Simulation summary

crystal	symmetry	case	theory	remark	result
wurtzite zinc monoxide	-	Ag_Zn-Li_i pair, charge +1, Cs symmetry, local vibrational mode: the 3rd highest of 5, in a phonon gap	PBEsol at r2SCAN's lattice	its lab check passed, but had no case like this	wave number within the harmonic approximation 350 cm^-1
InGaZnO4 (indium gallium zinc oxide)	P2/m, #10	Al_Zn-Va_In pair, cation-ordered structure, In site coordinated by 6 O, average distance 2.19 Å, total magnetic moment 1 μB for q = +1 and 2 μB for q = 0, metastable configuration for q = +1	HSE06 hybrid DFT	the same atoms are lower as another defect; may be a broken-symmetry spin state; one charge is never the lowest (negative U); the spin is unsure; such energies were too low in their lab check	E_em^vert (e⁻ capture, initial q = +1) 1.28 eV; Franck-Condon photoionization energy for hole release from charge +1 1.74 eV